First-principles data

Crystal; Symmetry; System; Method; Remark; Result
chalcopyrite AgInSe2; I-42d; hydrogen interstitial defect (H_i); DD-RSH-CAM; -; "(+/0) thermodynamic transition level above the valence band edge 1.29 eV; (+/0) thermodynamic transition level below the conduction band edge 0.01 eV"
gamma-Y2Si2O7; -; interstitial oxygen (O_i); r2SCAN with HSE06 band edges; -; "(2+/+) thermodynamic transition level above the valence band edge 0.80 eV; (2+/+) thermodynamic transition level below the conduction band edge 5.92 eV; (+/0) thermodynamic transition level above the valence band edge 0.93 eV; (+/0) thermodynamic transition level below the conduction band edge 5.80 eV; (0/2-) thermodynamic transition level above the valence band edge 2.85 eV; (0/2-) thermodynamic transition level below the conduction band edge 3.88 eV"
pyrite-type SnO2; Pa-3; O vacancy; r2SCAN with HSE06 band edges; further charges may be stable; "(2+/+) thermodynamic transition level above the valence band edge 2.54 eV; (2+/+) thermodynamic transition level below the conduction band edge 0.02 eV; (+/0) thermodynamic transition level above the valence band edge 2.56 eV; (+/0) thermodynamic transition level below the conduction band edge 0.01 eV"
Ga7Se10; R32; F on Se's site, site 9d at 0.59 0 0; HSE06; further charges may be stable; "(+/-) thermodynamic transition level above the valence band edge 1.47 eV; (+/-) thermodynamic transition level below the conduction band edge 1.09 eV"
kyawthuite (BiSbO4); C2/c; Sn on Bi's site; r2SCAN with HSE06 band edges; -; "(+/0) thermodynamic transition level above the valence band edge 1.64 eV; (+/0) thermodynamic transition level below the conduction band edge 2.65 eV; (0/-) thermodynamic transition level above the valence band edge 2.39 eV; (0/-) thermodynamic transition level below the conduction band edge 1.90 eV"
BaSi6N8; Imm2; phosphorus at the nitrogen position (P_N), Wyck. 4c, x/a = 0.22, y/b = 0, z/c = 0.54; HSE06; -; "(+/0) thermodynamic transition level above the valence band edge 0.89 eV; (+/0) thermodynamic transition level below the conduction band edge 3.63 eV"
α-PbO2-type GeO2; -; gallium at the germanium position (Ga_Ge); HSE06; further charges may be stable; "(0/-) thermodynamic transition level above the valence band edge 0.78 eV; (0/-) thermodynamic transition level below the conduction band edge 3.20 eV"
LiNbCl6; R-3; interstitial H; r2SCAN+rVV10 with HSE06 band edges; "further charges may be stable; The perfect crystal gains by a distortion that a defect or a carrier set off in another calculation, so it is probably unstable at 0 K, and these numbers are for the undistorted form"; "(+/0) thermodynamic transition level above the valence band edge 2.40 eV; (+/0) thermodynamic transition level below the conduction band edge 0.73 eV"
ordered Hf0.5Zr0.5O2; Pc; vacancy–hydrogen complex (V_Zr–H_i), ordered arrangement of the alloy atoms; r²SCAN; v_Zr–H_i(-5) may not be converged; (3-/5-) thermodynamic transition level above the valence band edge 4.26 eV
SrB2S4; P21/c; interstitial strontium (Sr_i); r2SCAN with HSE06 band edges; further charges may be stable; "(2+/+) thermodynamic transition level above the valence band edge 2.47 eV; (2+/+) thermodynamic transition level below the conduction band edge 1.36 eV; (+/0) thermodynamic transition level above the valence band edge 3.21 eV; (+/0) thermodynamic transition level below the conduction band edge 0.61 eV"
CaMg3SiN4; I41/a; calcium vacancy (V_Ca); HSE06; further charges may be stable; "(-/2-) thermodynamic transition level above the valence band edge 0.86 eV; (-/2-) thermodynamic transition level below the conduction band edge 2.85 eV"
Cd4SeS3; Pmn21; interstitial H; r2SCAN+rVV10 with HSE06 band edges; -; "(+/-) thermodynamic transition level above the valence band edge 1.81 eV; (+/-) thermodynamic transition level below the conduction band edge 0.24 eV"
K8At5Br3; R-3m; potassium vacancy (V_K), site multiplicity 18, Wyckoff letter h, frac. coords 0.16 0.84 0.59; r2SCAN+rVV10 with HSE06 band edges; -; "(0/-) thermodynamic transition level above the valence band edge 1.62 eV; (0/-) thermodynamic transition level below the conduction band edge 2.39 eV"
In2GeS4; Pnma; S on Ge's site; r2SCAN with HSE06 band edges; further charges may be stable; "(2+/0) thermodynamic transition level above the valence band edge 0.17 eV; (2+/0) thermodynamic transition level below the conduction band edge 1.12 eV"
MgO; Fm-3m; C on O's site; DD-RSH-CAM; -; "(0/-) thermodynamic transition level above the valence band edge 5.21 eV; (0/-) thermodynamic transition level below the conduction band edge 3.36 eV; (-/2-) thermodynamic transition level above the valence band edge 6.30 eV; (-/2-) thermodynamic transition level below the conduction band edge 2.27 eV"
LaBi3Te6; P21/m; Bi vacancy, site 2e at 0.6 0.25 0.15; r2SCAN+rVV10 with HSE06 band edges; -; "(+/-) thermodynamic transition level above the valence band edge 0.17 eV; (+/-) thermodynamic transition level below the conduction band edge 0.96 eV; (-/3-) thermodynamic transition level above the valence band edge 0.41 eV; (-/3-) thermodynamic transition level below the conduction band edge 0.71 eV"
Ag2SeO3; P21/c; Cd on Ag's site, site 4e at 0.23 0.08 0.13; HSE06; -; "(+/-) thermodynamic transition level above the valence band edge 2.94 eV; (+/-) thermodynamic transition level below the conduction band edge 0.40 eV"
AuAlTe2; P42/m; fluorine at the tellurium position (F_Te); HSE06; -; "(+/-) thermodynamic transition level above the valence band edge 1.47 eV; (+/-) thermodynamic transition level below the conduction band edge 0.96 eV"
BaGeOF4; Pbcm; potassium at the barium position (K_Ba); r2SCAN with HSE06 band edges; further charges may be stable; "(0/-) thermodynamic transition level above the valence band edge 1.73 eV; (0/-) thermodynamic transition level below the conduction band edge 4.55 eV"
antiperovskite Na3OCl; -; fluorine at the oxygen position (F_O); r2SCAN with HSE06 band edges; further charges may be stable; "(+/0) thermodynamic transition level above the valence band edge 3.56 eV; (+/0) thermodynamic transition level below the conduction band edge 0.02 eV"
Tb3CuSiSe7; P63; cobalt at the copper position (Co_Cu); r2SCAN with HSE06 band edges; 4f levels left out; "(+/0) thermodynamic transition level above the valence band edge 0.92 eV; (+/0) thermodynamic transition level below the conduction band edge 1.43 eV; (0/-) thermodynamic transition level above the valence band edge 2.35 eV; (0/-) thermodynamic transition level below the conduction band edge 0.01 eV"
β-Si3N4; P63/m; carbon–magnesium complex (C_Si–Mg_Si); HSE06; -; "(0/-) thermodynamic transition level above the valence band edge 2.04 eV; (0/-) thermodynamic transition level below the conduction band edge 3.73 eV; (-/2-) thermodynamic transition level above the valence band edge 2.20 eV; (-/2-) thermodynamic transition level below the conduction band edge 3.58 eV"
monoclinic InSe; C2/m; N on Se's site; HSE06; -; "(+/0) thermodynamic transition level above the valence band edge 0.09 eV; (+/0) thermodynamic transition level below the conduction band edge 1.48 eV; (0/-) thermodynamic transition level above the valence band edge 0.43 eV; (0/-) thermodynamic transition level below the conduction band edge 1.14 eV"
Cs3AsS4; Pnma; Cl on S's site, site 4c at 0.21 0.25 0.75; HSE06; -; "(+/0) thermodynamic transition level above the valence band edge 1.63 eV; (+/0) thermodynamic transition level below the conduction band edge 1.85 eV; (0/-) thermodynamic transition level above the valence band edge 2.04 eV; (0/-) thermodynamic transition level below the conduction band edge 1.44 eV"